crystal, space group, case, functional, remark, result
MgTa3Fe8, P3m1, "neutral Fe vacancy (site 4 of 4), 36-atom cell, from the pure elements", r2SCAN meta-GGA, doubtful: it includes the strain energy of another functional's geometry, E_form 1.89 eV
La4P3F, "Cmmm, No. 65", "O dopant on a P site (OP) (site 1 of 2), 1 of 12 replaced", optPBE-vdW, -, density of states within about 0.4 eV of the Fermi energy 0.472 states/eV per atom